| Formula | Space group | Method | Result |
|---|---|---|---|
| W4BeB3 | Pmm2, No. 25 | r2SCAN | field gradient Vzz (Be) -0.06 ×10²¹ V/m²; field gradient's asymmetry (Be) 0.71; quadrupole coupling size (Be) 0.078 MHz; highest NQR line (Be) 0.042 MHz |
| ScPd6Ge | Amm2, No. 38 | r2SCAN | permittivity at 633 nm (ε1) -4.1; permittivity at 633 nm (ε2) 21 |
| (H3O)Al(H5O2)F5·2H2O | Pc, No. 7 | r²SCAN+rVV10 | electrons per atom (filled shells, F 2p) 5.7; band centre from the valence band top (filled shells, F 2p) -2.07 eV |
| KBi(NO3)Cl3 | P21/c, No. 14 | r2SCAN | electrons per atom (filled shells, K 3p) 6.0; band centre from the valence band top (filled shells, K 3p) -11.28 eV; electrons per atom (filled shells, Bi 6s) 2.0; band centre from the valence band top (filled shells, Bi 6s) -8.51 eV; electrons per atom (filled shells, Bi 6p) 1.4; band centre from the valence band top (filled shells, Bi 6p) -2.83 eV |
| Ra3MnO5 | I4/mcm, No. 140 | r²SCAN+U | volume 18.8 Å³ per atom |
| Ag2CdSnTe3S | Cm, No. 8 | r²SCAN+rVV10 | mean Bader basin volume (Ag) 24.4 Å³; mean Bader basin volume (Cd) 23.7 Å³; mean Bader basin volume (Sn) 24.5 Å³; mean Bader basin volume (Te) 40.2 Å³; mean Bader basin volume (S) 28.1 Å³ |
| Sc2RhAu6 | C2/m, No. 12 | r2SCAN | volume 17.4 Å³ per atom |
| Rb3PuO4 | P2/c, No. 13 | r²SCAN+U | site moments (Pu) 2.79 μB |
| Pb6PoSe5 | C2/m, No. 12 | r²SCAN+rVV10 | volume 30.1 Å³ per atom |
| Sr5Ca3Mn5Ti3O24 | P1 | r²SCAN+U | volume 11.1 Å³ per atom |
| TiVP2 | P-3m1, No. 164 | r2SCAN | calculated band gap 0.00 eV |
| Ti3FeN | Cmcm, No. 63 | r2SCAN | field gradient Vzz (Fe) -4.99 ×10²¹ V/m²; field gradient's asymmetry (Fe) 0.35; field gradient Vzz (N) -0.44 ×10²¹ V/m²; field gradient's asymmetry (N) 0.18; quadrupole coupling size (N) 0.219 MHz; highest NQR line (N) 0.174 MHz |